Calculations on Ru_i in BiSbTe3 [#10] (alloy with ordered site occupancies) with r2SCAN+rVV10 yield a nearest-neighbor Ru-Te distance (charge state +2) of 2.74 Å, a nearest-neighbor Ru-Te distance (charge state +1) of 2.74 Å and a nearest-neighbor Ru-Sb distance (charge state -2) of 2.47 Å.